Simulation summary

Formula & Symmetry & Method & Result \\
\hline
CaLaYAg & P4mm & DFT-PBEsol & elastic stiffness coefficient c$_{33}$ 35.47 GPa; elastic stiffness coefficient c$_{44}$ 24.88 GPa; polarization-averaged intraband plasma energy 2.833 eV; ħω_p,ab 3.151 eV; intraband plasma frequency ω$_{p}$ (E ∥ c) 2.055 eV; ⟨ρλ⟩ (orientational average) 20.96 10⁻¹⁶ Ω m² \\
LaTi2CoPd & I4mm & DFT-PBEsol & elastic stiffness coefficient c$_{33}$ 138.8 GPa; elastic stiffness coefficient c$_{44}$ 22.86 GPa; Poisson's ratio from the Hill-averaged bulk and shear moduli 0.370; polycrystalline longitudinal sound velocity 4.667 km/s; transverse elastic wave velocity in the polycrystal 2.118 km/s; Debye temperature derived from elastic moduli 268.6 K \\
Ba$_{4}$Zn$_{3}$AgGe$_{4}$ & I$\bar{4}$2m & DFT-PBEsol & elastic stiffness coefficient c$_{33}$ 43.91 GPa; elastic stiffness coefficient c$_{44}$ 17.66 GPa; Poisson's ratio from the Hill-averaged bulk and shear moduli 0.243; polycrystalline longitudinal sound velocity 3.134 km/s; transverse elastic wave velocity in the polycrystal 1.826 km/s; Debye temperature derived from elastic moduli 204.4 K \\
Hf$_{3}$ScP$_{4}$ & P3m1 & DFT-PBEsol & elastic stiffness coefficient c$_{33}$ 251.5 GPa; elastic stiffness coefficient c$_{44}$ 127.4 GPa; Poisson's ratio from the Hill-averaged bulk and shear moduli 0.239; polycrystalline longitudinal sound velocity 5.582 km/s; transverse elastic wave velocity in the polycrystal 3.269 km/s; Debye temperature derived from elastic moduli 414.1 K \\
Sc$_{4}$C$_{2}$SbAs & P$\bar{6}$m2 & DFT-PBEsol & elastic stiffness coefficient c$_{33}$ 205.0 GPa; elastic stiffness coefficient c$_{44}$ 65.50 GPa; Poisson's ratio from the Hill-averaged bulk and shear moduli 0.272; polycrystalline longitudinal sound velocity 6.194 km/s; transverse elastic wave velocity in the polycrystal 3.467 km/s; Debye temperature derived from elastic moduli 449.8 K \\
Zr$_{3}$Nb$_{3}$N$_{4}$ & R32 & DFT-PBEsol & elastic stiffness coefficient c$_{33}$ 397.9 GPa; elastic stiffness coefficient c$_{44}$ 113.0 GPa; Poisson's ratio from the Hill-averaged bulk and shear moduli 0.291; polycrystalline longitudinal sound velocity 7.316 km/s; transverse elastic wave velocity in the polycrystal 3.974 km/s; Debye temperature derived from elastic moduli 560.5 K \\
BaSrAsI & R3m & optB88-vdW & elastic stiffness coefficient c$_{33}$ 43.12 GPa; elastic stiffness coefficient c$_{44}$ 18.36 GPa; Poisson's ratio from the Hill-averaged bulk and shear moduli 0.250; polycrystalline longitudinal sound velocity 3.364 km/s; transverse elastic wave velocity in the polycrystal 1.942 km/s; Debye temperature derived from elastic moduli 188.9 K \\
Ta$_{2}$NbC$_{2}$Si & I4mm & DFT-PBEsol & elastic stiffness coefficient c$_{33}$ 324.1 GPa; elastic stiffness coefficient c$_{44}$ 63.90 GPa; polarization-averaged intraband plasma energy 2.865 eV; ħω_p,ab 3.482 eV; intraband plasma frequency ω$_{p}$ (E ∥ c) 0.603 eV; ⟨ρλ⟩ (orientational average) 29.00 10⁻¹⁶ Ω m² \\
Zr$_{2}$S$_{3}$Te & P3m1 & r2SCAN+rVV10 & elastic stiffness coefficient c$_{33}$ 32.54 GPa; elastic stiffness coefficient c$_{44}$ 6.29 GPa; Poisson's ratio from the Hill-averaged bulk and shear moduli 0.262 \\
BeSeO$_{4}$ & I$\bar{4}$ & DFT-PBEsol & elastic stiffness coefficient c$_{33}$ 67.31 GPa; elastic stiffness coefficient c$_{44}$ 28.96 GPa; Poisson's ratio from the Hill-averaged bulk and shear moduli 0.165; polycrystalline longitudinal sound velocity 4.467 km/s; transverse elastic wave velocity in the polycrystal 2.830 km/s; Debye temperature derived from elastic moduli 393.3 K \\
K$_{2}$CaMgAs$_{2}$ & P$\bar{4}$m2 & DFT-HSE06 & elastic stiffness coefficient c$_{33}$ 43.53 GPa; elastic stiffness coefficient c$_{44}$ 11.04 GPa; Poisson's ratio from the Hill-averaged bulk and shear moduli 0.253; polycrystalline longitudinal sound velocity 4.221 km/s; transverse elastic wave velocity in the polycrystal 2.427 km/s; Debye temperature derived from elastic moduli 258.2 K \\
V$_{3}$Pd$_{2}$ & I4/mmm & DFT-PBEsol & elastic stiffness coefficient c$_{33}$ 246.2 GPa; elastic stiffness coefficient c$_{44}$ 77.09 GPa; polarization-averaged intraband plasma energy 4.566 eV; ħω_p,ab 5.052 eV; intraband plasma frequency ω$_{p}$ (E ∥ c) 3.391 eV; ⟨ρλ⟩ (orientational average) 9.492 10⁻¹⁶ Ω m² \\
YNiCdSi$_{2}$ & I$\bar{4}$m2 & DFT-HSE06 & elastic stiffness coefficient c$_{33}$ 205.0 GPa; elastic stiffness coefficient c$_{44}$ 71.08 GPa; Poisson's ratio from the Hill-averaged bulk and shear moduli 0.265; polycrystalline longitudinal sound velocity 5.640 km/s; transverse elastic wave velocity in the polycrystal 3.189 km/s; Debye temperature derived from elastic moduli 409.1 K \\
ScSnO$_{2}$ & R$\bar{3}$m & DFT-PBEsol & elastic stiffness coefficient c$_{33}$ 315.2 GPa; elastic stiffness coefficient c$_{44}$ 27.99 GPa; polarization-averaged intraband plasma energy 5.791 eV; ħω_p,ab 7.038 eV; intraband plasma frequency ω$_{p}$ (E ∥ c) 1.244 eV; ⟨ρλ⟩ (orientational average) 18.91 10⁻¹⁶ Ω m² \\
Nb$_{4}$ZnC$_{2}$P & P$\bar{6}$m2 & DFT-PBEsol & elastic stiffness coefficient c$_{33}$ 295.6 GPa; elastic stiffness coefficient c$_{44}$ 141.4 GPa; Poisson's ratio from the Hill-averaged bulk and shear moduli 0.234; polycrystalline longitudinal sound velocity 6.972 km/s; transverse elastic wave velocity in the polycrystal 4.109 km/s; Debye temperature derived from elastic moduli 565.2 K \\
YHfPt$_{4}$Si$_{2}$ & P$\bar{6}$m2 & DFT-PBEsol & elastic stiffness coefficient c$_{33}$ 276.9 GPa; elastic stiffness coefficient c$_{44}$ 84.51 GPa; Poisson's ratio from the Hill-averaged bulk and shear moduli 0.318; polycrystalline longitudinal sound velocity 4.582 km/s; transverse elastic wave velocity in the polycrystal 2.366 km/s; Debye temperature derived from elastic moduli 307.2 K \\